Calculated properties

At the r2SCAN+rVV10 with HSE06 band edges level, the hexagonal MoTe2(0001)/SrMg2N2(0001) heterojunction shows a VBO (MoTe2 relative to SrMg2N2) of -0.484 eV and a CBO (MoTe2 relative to SrMg2N2) of -2.22 eV. At the r2SCAN+rVV10 with HSE06 band edges level, the LiOH(001)/GeAsSe(001) heterojunction shows a VBO (LiOH relative to GeAsSe) of -0.610 eV and a CBO (LiOH relative to GeAsSe) of 3.30 eV. At the r2SCAN+rVV10 with HSE06 band edges level, the La2O2S(01-11)/Th2N2Te(102) heterojunction shows a VBO (La2O2S relative to Th2N2Te) of -2.38 eV and a CBO (La2O2S relative to Th2N2Te) of -0.346 eV. According to r2SCAN+rVV10 with HSE06 band edges, the MgSiN2(010)/LaGaO3(110) heterojunction has a VBO (MgSiN2 relative to LaGaO3) of 1.80 eV and a CBO (MgSiN2 relative to LaGaO3) of 1.88 eV. At the r2SCAN+rVV10 with HSE06 band edges level, the YTaO4(001)/Y2MoO6(010) heterojunction, lattice match 2 shows a VBO (YTaO4 relative to Y2MoO6) of -0.408 eV and a CBO (YTaO4 relative to Y2MoO6) of 1.89 eV. According to r2SCAN+rVV10 with HSE06 band edges, P3221 SiO2(01-11) on Pmc21 ScAlN2(010) [wurtzite (10-10)], fit 3 has a VBO (SiO2 relative to ScAlN2) of -3.17 eV and a CBO (SiO2 relative to ScAlN2) of 0.488 eV. According to r2SCAN+rVV10 with HSE06 band edges, the K2PtS2(011)/TiS2(0001) heterojunction has a VBO (K2PtS2 relative to TiS2) of -0.239 eV and a CBO (K2PtS2 relative to TiS2) of 1.55 eV. According to r2SCAN+rVV10 with HSE06 band edges, the CdTe(110)/ScAuSn(110) heterojunction has a VBO (CdTe relative to ScAuSn) of -1.47 eV and a CBO (CdTe relative to ScAuSn) of -0.332 eV. According to r2SCAN+rVV10 with HSE06 band edges, R-3c LaAlO3(10-14) on P-4m2 Ga2AsP(112) [zincblende (110)] has a VBO (LaAlO3 relative to Ga2AsP) of -3.84 eV and a CBO (LaAlO3 relative to Ga2AsP) of -0.354 eV. At the r2SCAN+rVV10 with HSE06 band edges level, Fm-3m CaO(100) on I4/mmm SrO2(001), fit 2 shows a VBO (CaO relative to SrO2) of 0.308 eV and a CBO (CaO relative to SrO2) of 0.916 eV. At the r2SCAN+rVV10 with HSE06 band edges level, Fm-3m MgO(100) on I-42d CuGaS2(110) shows a VBO (MgO relative to CuGaS2) of -1.48 eV and a CBO (MgO relative to CuGaS2) of 3.03 eV. According to r2SCAN+rVV10 with HSE06 band edges, Fm-3m Na2S(110) on F-43m GaN(110) has a VBO (Na2S relative to GaN) of -0.696 eV and a CBO (Na2S relative to GaN) of -0.114 eV.